DFT results

| compound | symmetry | theory | median energy of optical transitions [eV] |
|---|---|---|---|
| BaHgO2 | R-3m, No. 166 | HSE06 | 8.083 |
| Ge2SeTe | Pm | rev-vdW-DF2 | 2.332 |